Simulation summary

Q: What does HSE06 ΔSCF on r2SCAN geometries give for an O atom (neighbours Zn at 1.97 Å (which has 4 O), Zn at 2.00 Å (4 O), Zn at 2.05 Å (4 O), Zn at 2.16 Å (3 O); 2.59 Å from the defect) at an O vacancy with one H 2.1 Å away (charge -1; as H on metal; the missing O was bonded to 1 Ga and 2 Zn; the metals nearest to the vacant site are Ga at 1.5 Å, Zn at 1.6 Å, Zn at 1.9 Å, Ga at 3.3 Å and Zn at 3.4 Å) in amorphous indium gallium zinc oxide with an atomic ratio of In:Ga:Zn = 1:1:4 (remark: not checked against measurements; a learned potential made the glass; it may ionize in a larger cell; metals trap two of the electrons, and in HSE06 such forms are almost never as stable as charge +1; without the cell's charged background, about 0.2 eV higher per unit of positive charge)?
A: The E$_B$(O 1s) − ⟨E$_B$(O 1s, defect-free film)⟩ is -0.57 eV.